Formula	Case	Method	Remark	O–O bond length [angstrom]	Highest local vibrational mode frequency of the defect (harmonic, frozen host) [1/cm]	Bader charge averaged over those O atoms [e]
O interstitial in low-density amorphous InGaZnO4 (4.75 g/cm³)	charge 0, as a peroxide ion, with O bonded to Ga at 1.89 Å, In at 2.15 Å, and O bonded to Zn at 2.05 Å, In at 2.22 Å	DFT-r2SCAN	a learned potential made the glass	1.476	895	-0.71